formula & space group & case & observed & method & remark & result \\
\hline
zinc-blende cadmium selenide & F-43m & (110) surface & CdSe (wurtzite, P63mc): ionisation energy = 6.62 eV ((110) face, photothreshold) & DFT-r2SCAN & - & VBM depth below vacuum 5.96 eV \\
MoCr7 & R-3m & (10-11) surface, no spin & - & DFT-r2SCAN & - & surface energy σ 3.58 J/m2 \\
WC-type niobium nitride & - & (10-10) surface, slab: large & - & DFT-r2SCAN & - & r2SCAN-calculated oxygen adsorption energy ΔE_O -2.011 eV \\
AlAu5Mg2 & Pbam & - & - & DFT-r2SCAN & - & net spin moment 0.00 μB/atom \\
Ru3WSi2 & P4/mmm & - & - & DFT-r2SCAN & - & heat of formation -0.47 eV per atom \\
CdAl5 & P6/mmm & (21-31) surface & - & r2SCAN+rVV10 & perhaps lowered by a distortion & surface energy σ 0.62 J/m2 \\
EuO & Fm-3m & - & bulk modulus = 97 GPa (halite, static compression) & r2SCAN+rVV10 & - & bulk modulus B0 110 GPa \\
As3TeSe6 & P21/m & - & - & r2SCAN+rVV10 & - & cell volume per atom 25.4 Å³/atom \\